DFT results

| Formula | Symmetry | Case | Theory | Remark | Result | experiment |
|---|---|---|---|---|---|---|
| zinc-blende AlP | - | (110) surface plane, slab thickness = 3.9 Å | PBEsol | - | ionization potential (IP) 6.05 eV | - |
| Ga3PAs2 | Imm2, no. 44 | (010) surface plane, slab thickness = 12.0 Å | LDA | doubtful: it includes the strain energy of another functional's geometry | surface energy per unit area 0.81 J/m² | - |
| CaV2O6 | C2/m | (010) surface, 7.3 Å film | PBE | - | CBM depth below vacuum 4.32 eV | - |
| rock-salt PbS | - | (001) surface plane, slab thickness = 11.8 Å | HSE06@PBE | - | CBM depth below vacuum 3.01 eV | PbS (Fm-3m): electron affinity 4.6 eV (300 K) |
| Hg3ZnSe2Te2 | Pm, no. 6 | - | Stillinger-Weber (force field) | - | incompressibility 49 GPa | - |
| Pb4SSe2Te | C2/m, no. 12 | (100) surface plane, slab thickness = 21.3 Å | MACE-MPA-0 (machine-learned potential) | - | surface energy per unit area 0.31 J/m² | - |
| VTaC2 | P4/mmm, no. 123 | - | PBE | - | lattice parameter a 3.078 Å; lattice parameter c 4.333 Å; crystal density 10.35 g/cm^3; mean nearest-neighbour distance 2.167 Å; minimum interatomic distance 2.167 Å | - |
| CsCl-type IrGa | - | (110) surface plane, slab thickness = 4.3 Å | PBE | - | surface energy per unit area 1.54 J/m² | - |
| In2AlP3 | Cc | (010) surface, 7.0 Å film | r2SCAN+D3(BJ) | - | CBM depth below vacuum 3.71 eV | - |
| Mg2CoZnO4 | Pmm2 | In substituting for Co, 1 in 4 | PBEsol | - | energy of substitution -0.61 eV | - |
| NaBeAs | P63/mmc | (11-20) surface, 7.6 Å film | HSEsol | - | CBM depth below vacuum 2.78 eV | - |
| Ta2NbSi6 | C222, no. 21 | - | MACE-MPA-0 (machine-learned potential) | without LO-TO splitting | highest optical phonon frequency at Γ 394 1/cm | - |
| CdZnO2 | P3m1, no. 156 | (11-20) surface plane, slab thickness = 16.8 Å | PBEsol | - | calculated smallest valence-to-conduction band gap at the same k-point 0.415 eV | - |
| Sn2SiGe3 | P3m1, no. 156 | neutral antisite Sn on the Si sublattice (next to 4 Sn), supercell size: 36 atoms | WC | - | calculated HOMO-LUMO gap 0.098 eV | - |
| HfZrO4 | P2_1, no. 4 | - | PBE | - | E_f -3.45 eV/atom | - |
| GaAl7N8 | Cmmm, no. 65 | Pb at the Al position (site 1 of 4), 1/14 substitution | PET-OMat-S (machine-learned potential) | - | energy of substitution 8.31 eV | - |